Calculated properties

According to r²SCAN, orthorhombic Mo2CoPt [No. 47] has a shortest Mo–Mo bond length of 2.50 Å, a NN Mo–Co separation of 2.68 Å and a shortest Pt–Pt bond length of 2.70 Å.
At the r2SCAN+rVV10 level, rhombohedral K6HgBr8 [No. 148] shows a NN Hg–Br separation of 2.85 Å and a NN K–Br separation of 3.26 Å.